First-principles data

At the MACE-MPA-0 (machine-learned potential) level, Ni substituting for As (8-fold site) in NbAs2 (space group C2/m) (1 in 24) shows a substitution energy E_sub of 2.24 eV.

At the LDA level, a Hf2TiNi(110) slab (space group P4/mmm) (film thickness 11.0 Å) shows a work function Φ of 4.05 eV.

At the PBEsol+SOC level, the point defect S(Se) in PbSe2 (space group I4/mcm) (1 in every 16 substituted) (remark: doubtful: it includes the strain energy of another functional's geometry) shows a substitution energy E_sub of 0.03 eV.

According to vdW-DF2, Zn2Ga3In3 (space group C2/m) has a density of states N(E) averaged over approximately E_F ± 0.4 eV of 0.396 states/eV per atom.

At the WC level, La substituting for Y in Y6MoO12 (space group R-3) (1 in 12) shows a theoretical largest gap near E_F of 2.407 eV and a theoretical electronic gap between occupied and empty levels of 2.407 eV.

According to r2SCAN, VRh2 (space group Fmmm) has a lattice parameter along the a axis of 3.839 angstrom, a lattice parameter b of 3.845 angstrom, a c-axis length of 11.02 angstrom, a volumetric mass density of 10.48 g/cm3, a mean nearest-neighbor separation of 2.587 angstrom and an average distance from V to its 12 nearest neighbors of 2.631 angstrom.

According to r2SCAN, the point defect Bi(Pd) in Cu3Au-type PdCu3 (1 in every 8 substituted) has a substitution energy E_sub of 1.53 eV.

According to r2SCAN, MoCu2Ru2Ni3 (space group Pmm2) has a speed of sound (shear waves, polycrystal) of 2.664 km s⁻¹ and an elastic-constant Debye temperature T_D of 387.0 K.

According to HSE06+D3, a 2D form of AsSe2 (space group C2/m) (3 ML) has a valence band maximum below the vacuum level of 5.34 eV.

At the MACE-MPA-0 (machine-learned potential) level, the (010) surface of ZrRhAs (space group Pnma) (7.8 Å film) shows a surface energy σ of 1.64 J m-2.

According to HSE06, an AgCdInSe3(010) slab (space group Cm) (film thickness 6.4 Å) has a mean nearest-neighbor separation of 2.567 angstrom, a geometric slab thickness excluding atomic radii of 4.848 angstrom and a minimum interatomic distance of 2.501 angstrom.

According to rVV10, TaMoS3Se (space group Cm) (remark: without LO-TO splitting) has an ω_max(Γ) of 373 1/cm.

At the HSE06 level, Cd2HgS3 (space group Cc) shows a theoretical largest gap near E_F of 1.519 eV and a theoretical electronic gap between occupied and empty levels of 1.519 eV.

According to LDA, the point defect P(As) in ScAsTe (space group P4/nmm) (1 in every 8 substituted) has a density of states N(E) averaged over approximately E_F ± 0.4 eV of 0.312 states/eV per atom.

At the PBEsol level, the neutral point defect V(W) in WMnFe4 (space group F-43m) (cell size N_atoms = 24) shows a density of states N(E) averaged over approximately E_F ± 0.4 eV of 1.120 states/eV per atom, a spin polarization P close to the Fermi level of -1.98 % and a maximum atom-resolved spin moment of 3.065 μ_B.

According to PBEsol, the point defect Cu(Pt) (next to 2 Pt, 4 Si, 4 Ti and 2 Zr) in ordered Zr0.5Ti0.5PtSi (space group Pmc2_1) (1 in every 8 substituted) has a density of states N(E) averaged over approximately E_F ± 0.4 eV of 0.427 states/eV per atom.